Y2ZrCu3 (P-3m1) by PET-OMat-S (machine-learned potential) -> formation energy per atom -0.16 eV atom⁻¹
Tl3FBr2 (Immm) by GGA-PBEsol -> formation energy per atom -1.09 eV atom⁻¹
silver gold sulfide Ag3AuS2 (R-3m, rhombohedral) by MACE-MPA-0 (machine-learned potential) -> formation energy per atom -0.07 eV atom⁻¹
ordered W0.5Mo0.5S1.5Te0.5 (P3m1, trigonal) by HSE06+D3(BJ) -> formation energy per atom -0.77 eV atom⁻¹